r2SCAN+rVV10 run on a single Ni adatom on bare WC(0001), ending in W finished: d_min(adatom–W) at the lowest-energy adsorption site = 2.44 Å, height h at the preferred adsorption site, above the top atom of the clean surface = 1.76 Å, Bader charge at the most stable site = -0.37 e, absolute Hirshfeld spin moment of the adatom at its most stable site = 0.00 μB